Calculated properties

TiMo3Se8 (space group P-6m2), Ti_i^0 defect, 36-atom cell by rVV10 (remark: doubtful: the cells may differ in a second way, such as a distortion that only some of them made, so their differences needn't come from the stated change) => density of states within about 0.4 eV of the Fermi level 0.414 states/eV per atom
Sc4CNO2 (space group I4/mmm) by SevenNet-0 (machine-learned potential) (remark: without LO-TO splitting) => highest zone-center phonon 530 cm-1